DFT results

Formula	Space group	Theory	Hole eff. mass (directional harmonic avg.) [mₑ]
Cd3PbSn2S6	Pm, no. 6	DFT (LDA)	0.549